{"formula": "CaCoP", "sg": "P213", "xc": "r2SCAN", "average Bader volume of Ca [Å³]": 13.6, "average Bader volume of Co [Å³]": 16.4, "average Bader volume of P [Å³]": 22.1}
{"formula": "Hf2ZnN", "sg": "R-3m", "xc": "r2SCAN", "average Bader volume of Hf [Å³]": 14.0, "average Bader volume of Zn [Å³]": 21.6, "average Bader volume of N [Å³]": 11.8}
{"formula": "MoHf2CeO8", "sg": "Cmmm", "xc": "r2SCAN+U", "average Bader volume of Ce [Å³]": 15.5, "average Bader volume of Hf [Å³]": 10.2, "average Bader volume of Mo [Å³]": 10.6, "average Bader volume of O [Å³]": 13.8}
{"formula": "Zn2CuNi", "sg": "P4/mmm", "xc": "r2SCAN", "average Bader volume of Ni [Å³]": 12.1, "average Bader volume of Cu [Å³]": 12.6, "average Bader volume of Zn [Å³]": 11.7}
{"formula": "PbCrF5", "sg": "C2/c", "xc": "r2SCAN+U", "average Bader volume of Pb [Å³]": 22.2, "average Bader volume of Cr [Å³]": 7.6, "average Bader volume of F [Å³]": 15.4}
{"formula": "Na(NH3)2Br", "sg": "C2/c", "xc": "r2SCAN+rVV10", "average Bader volume of Na [Å³]": 9.8, "average Bader volume of N [Å³]": 19.5, "average Bader volume of H [Å³]": 4.3, "average Bader volume of Br [Å³]": 44.7}
{"formula": "ZnB9N", "sg": "R-3m", "xc": "r2SCAN", "average Bader volume of Zn [Å³]": 10.8, "average Bader volume of B [Å³]": 7.0, "average Bader volume of N [Å³]": 12.0}
{"formula": "MoO3", "sg": "P6/mmm", "xc": "r2SCAN", "average Bader volume of Mo [Å³]": 8.5, "average Bader volume of O [Å³]": 14.5}
{"formula": "PrAgAs2", "sg": "Pnma", "xc": "r2SCAN", "average Bader volume of Pr [Å³]": 20.4, "average Bader volume of Ag [Å³]": 18.2, "average Bader volume of As [Å³]": 25.2}
{"formula": "CuMoC2O4NH5", "sg": "P-1", "xc": "r2SCAN", "average Bader volume of N [Å³]": 9.8, "average Bader volume of H [Å³]": 5.6, "average Bader volume of Cu [Å³]": 10.7, "average Bader volume of Mo [Å³]": 10.9, "average Bader volume of C [Å³]": 7.9, "average Bader volume of O [Å³]": 17.1}
{"formula": "Ta2B", "sg": "I4/mcm", "xc": "r2SCAN", "average Bader volume of Ta [Å³]": 14.6, "average Bader volume of B [Å³]": 11.5}
{"formula": "ordered Ba0.25Sr0.75NbO3", "sg": "P4/mmm", "xc": "r2SCAN", "average Bader volume of Ba [Å³]": 21.1, "average Bader volume of Sr [Å³]": 16.6, "average Bader volume of Nb [Å³]": 9.8, "average Bader volume of O [Å³]": 13.0}